{"formula": "W at the (10-12)[1-210] symmetric tilt grain boundary in hcp Ru", "case": "1.46 solute atoms per nm²", "xc": "r2SCAN", "remark": "this method missed its lab check", "segregation energy at the most stable site, relative to the most stable site in bulk Ru (negative = bound) [eV]": -0.20}